Computed values

[PET-OMat-S (machine-learned potential)] Fe2CoNi (Pmmm), (110) surface, 4.1 Å film: γ_surf = 2.05 J/m^2
[DFT (PBE)] NiCoSi₄ (R3̄m), (112̄0) surface plane, 7.5 Å thin film (remark: doubtful: it includes the strain energy of another functional's geometry): γ_surf = 1.43 J/m^2
[PET-MAD-S 1.6 (machine-learned potential)] Y2O3 (Pbcn), (010) surface, 8.7 Å film: γ_surf = 1.68 J/m^2; vs experimental value: Y2O3 (cubic, Ia-3): mean surface energy = 1.66 J/m² (surface enthalpy)
[PET-MAD-S 1.6 (machine-learned potential)] MoTaN₂ (P3̄m1), (101̄0) surface plane, 10.0 Å thin film: γ_surf = 1.82 J/m^2
[DFT (PBE)] AgKSiO₃ (C2/c), (001) surface plane, 10.0 Å thin film (remark: doubtful: it includes the strain energy of another functional's geometry): γ_surf = -0.05 J/m^2
[PET-OMat-S+D3(BJ) (machine-learned potential)] Ga₃AsSb₂ (I4̄m2), (100) surface plane, 4.2 Å thin film: γ_surf = 0.60 J/m^2
[DFT (PBEsol)] Co (Fd-3m), (001) surface, 4.3 Å film (remark: doubtful: it includes the strain energy of another functional's geometry): γ_surf = 3.66 J/m^2; vs experimental value: Co (Fm-3m): mean surface energy = 2.282 J/m² (high temperature, near melting point)
[r2SCAN meta-GGA] TiSiGe (F222), (110) surface, 4.3 Å film (remark: doubtful: it includes the strain energy of another functional's geometry): γ_surf = 1.69 J/m^2
[DFT (PBEsol)] rock-salt hafnium(IV) carbide, (110) surface plane, 9.8 Å thin film: γ_surf = 3.91 J/m^2; vs experimental value: HfC (phase not stated): mean surface energy = 1.825 J/m² (1773 K, multiphase equilibrium)
[PBE+D3(BJ)] Na3I2Br (P-6m2), (11-20) surface, 6.5 Å film (remark: doubtful: it includes the strain energy of another functional's geometry): γ_surf = 0.37 J/m^2
[DFT (PBEsol)] NbAsP (C2/m), (100) surface, 15.8 Å film: γ_surf = 2.36 J/m^2
[DFT (PBE)] BaYbPBr (R3m), (11-20) surface, 8.9 Å film: γ_surf = 0.57 J/m^2
[SevenNet-l3i5 (machine-learned potential)] Y2ScInN4 (C2/m), (010) surface, 8.4 Å film: γ_surf = 1.92 J/m^2
[revPBE] CuNiSi (F4̄3m), (110) surface plane, 5.7 Å thin film: γ_surf = 1.37 J/m^2
[MACE-MPA-0 (machine-learned potential)] zinc-blende iron mononitride, (110) surface plane, 22.1 Å thin film: γ_surf = 0.74 J/m^2
[SevenNet-l3i5+D3(BJ) (machine-learned potential)] AlIn₂P₂As (Cm), (010) surface plane, 4.1 Å thin film: γ_surf = 0.74 J/m^2
[MACE-MPA-0 (machine-learned potential)] Ta₂HfC₃ (Immm), (010) surface plane, 6.7 Å thin film: γ_surf = 2.01 J/m^2
[PBE+D3(BJ)] ordered Ga₀.₅Al₀.₅N (P3m1), (112̄0) surface plane, 7.9 Å thin film (remark: doubtful: it includes the strain energy of another functional's geometry): γ_surf = 2.37 J/m^2
[DFT (PBE)] Sc₄YN₅ (C2/m), (100) surface plane, 14.1 Å thin film: γ_surf = 2.79 J/m^2
[PET-OMat-S (machine-learned potential)] BiMgK (P4/nmm), (100) surface plane, 7.3 Å thin film: γ_surf = 0.35 J/m^2
[DFT (PBE)] PtNiSi2 (P4mm), (110) surface, 6.9 Å film: γ_surf = 0.82 J/m^2
[DFT (PBEsol)] L12 ScAl3 (Pm-3m), (111) surface, 11.8 Å film: γ_surf = 1.40 J/m^2
[DFT-LDA] TaNbN2 (P-6m2), (11-20) surface, 8.8 Å film: γ_surf = 3.51 J/m^2
[PW91] NiLa₂S₄ (I4/mmm), (100) surface plane, 7.0 Å thin film (remark: doubtful: it includes the strain energy of another functional's geometry): γ_surf = 0.55 J/m^2
[WC] Zr₂HfN₃ (P3̄m1), (101̄0) surface plane, 8.4 Å thin film (remark: doubtful: it includes the strain energy of another functional's geometry): γ_surf = 2.89 J/m^2
[PW91] ZnMg₂O₃ (Immm), (001) surface plane, 4.5 Å thin film: γ_surf = 2.39 J/m^2
[SevenNet-l3i5 (machine-learned potential)] CoPtNi (P3m1), (11-20) surface, 4.0 Å film: γ_surf = 2.05 J/m^2
[DFT (PBE)] BiScLi₂S₄ (C2/m), (010) surface plane, 9.5 Å thin film: γ_surf = 0.62 J/m^2
[PET-OMat-S (machine-learned potential)] PbGe (F-43m), (110) surface, 9.1 Å film: γ_surf = 0.47 J/m^2
[AM05] orthorhombic magnesium silicon nitride (Pna2₁), (100) surface plane, 7.9 Å thin film (remark: doubtful: it includes the strain energy of another functional's geometry): γ_surf = 2.05 J/m^2
[PET-MAD-S 1.6 (machine-learned potential)] TiVGeSi3 (C2), (100) surface, 4.1 Å film: γ_surf = 1.58 J/m^2
[DFT (PBEsol)] hexagonal close-packed yttrium, (101̄0) surface plane, 18.7 Å thin film: γ_surf = 1.05 J/m^2